Simulation summary

compound  case  functional  remark  result
amorphous Si$_3$N$_4$ with 4.3 NH$_2$ and 4.3 NH per 100 Å² of surface  reaction N-H* + HfCl4 → N-HfCl3* + HCl at a full inhibitor layer of butyltrihydroxysilane (bound by Si(nBu)(OH)3 + NH2* → SiC4H11O3* + NH3; 3.4 per nm²), less one molecule per cell,, cell footprint 1.16 nm²  r2SCAN+rVV10  an unconfirmed saddle; one patch of a glass that a learned potential made; the reference layer relaxed to a lower form; the slab has a lower form  Hf–N distance of the forming or breaking bond in the activated complex 2.25 Å; smaller reactive N-H separation at the transition state 2.10 Å; larger reactive N-H separation at the transition state 3.98 Å; Hf–Cl distance of the forming or breaking bond in the activated complex 4.60 Å; H–Cl distance of the forming or breaking bond in the activated complex 1.31 Å
clean Co(0001) surface  reaction Hf(NMe2)4 → Hf(NMe2)3* + NMe2* (Hf(NMe2)4 = tetrakis(dimethylamido)hafnium) at a full inhibitor layer of bis(dimethylamino)dimethylsilane (bound by SiMe2(NMe2)2 → SiC6H17N2* + ½ H2; 0.7 per nm²), cell footprint 1.47 nm²  r2SCAN+rVV10  an unconfirmed saddle; the inhibitors move aside, over an unknown barrier  Hf–N distance of the forming or breaking bond in the activated complex 3.06 Å; N–Co distance of the forming or breaking bond in the activated complex 1.89 Å
clean W(110) surface  reaction HfCp(NMe2)3 → Hf(C5H5)(NMe2)2* + NMe2* (HfCp(NMe2)3 = (cyclopentadienyl)tris(dimethylamido)hafnium) at a full inhibitor layer of iodoethane (bound by EtI → C2H4* + I* + ½ H2; 2.7 per nm²), cell footprint 1.48 nm²  r2SCAN+rVV10  the inhibitors move aside, over an unknown barrier  Hf–N distance of the forming or breaking bond in the activated complex 2.84 Å; N–W distance of the forming or breaking bond in the activated complex 2.31 Å
clean Cu(111) surface  reaction [C12H28NSi]* + HfCl4 → Cl* + [C12H28NSi]HfCl3* at a full inhibitor layer of (dimethylamino)dimethyl(octyl)silane (bound by SiMe2(nOct)(NMe2) → SiC12H28N* + ½ H2; 1.3 per nm²), cell footprint 1.48 nm²  r2SCAN+rVV10  -  Hf–N distance of the forming or breaking bond in the activated complex 2.15 Å; Hf–Cl distance of the forming or breaking bond in the activated complex 3.78 Å; Cl–Cu distance of the forming or breaking bond in the activated complex 2.42 Å
clean Mo(110) surface  reaction Hf(NMe2)4 → Hf(NMe2)3* + NMe2* (Hf(NMe2)4 = tetrakis(dimethylamido)hafnium) at a full inhibitor layer of trimethoxy(propyl)silane (bound by Si(nPr)(OMe)3 → SiC5H13O2* + CH2O* + ½ H2; 2.0 per nm²), cell footprint 1.54 nm²  r2SCAN+rVV10  an unconfirmed saddle; the inhibitors move aside, over an unknown barrier  Hf–N distance of the forming or breaking bond in the activated complex 3.02 Å; N–Mo distance of the forming or breaking bond in the activated complex 2.28 Å
bare C54-TiSi2(001)  reaction Hf(NMe2)4 → Hf(NMe2)3* + NMe2* (Hf(NMe2)4 = tetrakis(dimethylamido)hafnium) at a full inhibitor layer of 3-hexyne (bound by hexyne → C6H9* + H*; 2.6 per nm²), 1.57 nm² cell  r2SCAN+rVV10  the slab has a lower form  Hf–N distance of the forming or breaking bond in the activated complex 3.20 Å; N–Ti distance of the forming or breaking bond in the activated complex 2.19 Å